1. ordered Cd0.5Hg0.5Te (space group P3m1, no. 156), bismuth on the tellurium site (site 4 of 6), 1 in 24: BLYP (remark: doubtful: the moment doesn't fit the electron count, so bands are partly filled on this k-mesh) total magnetic moment per cell 0.669 μB, largest single-site spin moment (m_max) 0.201 μB
2. ZnCdMgSe3 (space group P3m1, no. 156): PET-OMAD-S (machine-learned potential) bulk modulus B0 52 GPa
3. RuSc6Ge2 (space group P-62m, no. 189): PET-MAD-S 1.6 (machine-learned potential) (remark: without LO-TO splitting) highest optical phonon frequency at Γ 273 cm⁻¹
4. In7PAs4Sb2 (space group P1, no. 1), neutral phosphorus on the arsenic site (site 4 of 4), 28-atom cell, from the pure elements: PBEsol energy of formation 0.04 eV